compound & space group & functional & relative energy E_rel (reference: Im-3 structure) [meV/atom] \\
\hline
hexagonal WO₃ & P6/mmm & DFT-PBE & 2.75 \\